Simulation summary

1. Si vacancy defect near the (111) Si/SiO2 interface, d = 4.9 Å into Si from interface 1, 4 bonded Si neighbours: r2SCAN meta-GGA (remark: one site in one model; a nearby site is lower; a lower state of another sort isn't counted; the same calculation in HSE06 missed its lab check) E(0/-1) − EV, with EV of Si 0.60 eV
2. MoCp2Cl2 adsorbed on Mo(110) precovered with 11.4 Si per nm², supercell area of 1.75 nm²: rev-vdW-DF2 (remark: the surface itself rearranges) shortest Cl–Si bond length between adsorbate and surface 2.28 Å, longest molybdenum-carbon bond length in the adsorbate 2.40 Å, longest C–C bond in the adsorbed species 1.44 Å, longest molybdenum-chlorine bond length in the adsorbate 2.57 Å
3. α-Al2O3 [R-3c], Be on Al's site, net spin 2 μB at charge +1 and 1 μB at charge 0: r2SCAN meta-GGA (remark: this method missed its lab check) charge-state transition level (+/0) referenced to the VBM 0.21 eV, charge-state transition level (+/0) under the CBM 6.94 eV
4. complex of RuClF4 with Al(CH3)2F formed when RuF5 and Al(CH3)2Cl exchange ligands in the gas phase, 2S + 1 = 4: ωB97X-D3(BJ) relative entropy at 298 K and 1 bar (vs. separated reactants) -160.4 J/(mol K), r(F–Al) for the extra bond linking the two reactants 1.71 Å, F-Al Mayer bond order (extra bond between the reactants) 0.83, Hirshfeld fragment charge (first reactant) -0.55 e, excess of spin-up over spin-down electrons on the first reactant's atoms 1.95